r2SCAN gives Ga<sub>Al</sub>–O<sub>N</sub> in wurtzite aluminium nitride a binding energy E<sub>b</sub> for Ga<sub>Al</sub><sup>0</sup> + O<sub>N</sub><sup>+1</sup> ⇌ (Ga<sub>Al</sub>-O<sub>N</sub>)<sup>+1</sup> (energy released on pairing) of 0.00 eV and a binding energy E<sub>b</sub> for Ga<sub>Al</sub><sup>0</sup> + O<sub>N</sub><sup>-1</sup> ⇌ (Ga<sub>Al</sub>-O<sub>N</sub>)<sup>-1</sup> (energy released on pairing) of 1.26 eV.

HSE06 gives Sc<sub>Hf</sub>–F<sub>i</sub> in monoclinic hafnium(IV) oxide (P2<sub>1</sub>/c) (remark: Sc_Hf–F_i can rearrange into a lower defect; F_i can rearrange into a lower defect) a binding energy E<sub>b</sub> for Fermi level in the middle of the gap (energy released on pairing) of -0.12 eV and a binding energy E<sub>b</sub> for Fermi level at the conduction band minimum (energy released on pairing) of -0.12 eV.

HSE06 gives F<sub>O</sub>–Zr<sub>Al</sub> in corundum (aluminum(III) oxide) (remark: some electrons of F_O–Zr_Al(-3) may be the host's own) a binding energy E<sub>b</sub> for F<sub>O</sub><sup>-1</sup> + Zr<sub>Al</sub><sup>-1</sup> + e⁻ ⇌ (F<sub>O</sub>-Zr<sub>Al</sub>)<sup>-3</sup> (energy released on pairing) of 2.76 eV.

HSE06 gives Al<sub>Ga</sub>–Li<sub>Ga</sub> in hexagonal gallium mononitride a binding energy E<sub>b</sub> for Fermi level at the valence band maximum (energy released on pairing) of 0.03 eV, a binding energy E<sub>b</sub> for Fermi level in the middle of the gap (energy released on pairing) of 0.05 eV, a binding energy E<sub>b</sub> for Fermi level at the conduction band minimum (energy released on pairing) of 0.05 eV and a binding energy E<sub>b</sub> for neutral defects (energy released on pairing) of 0.04 eV.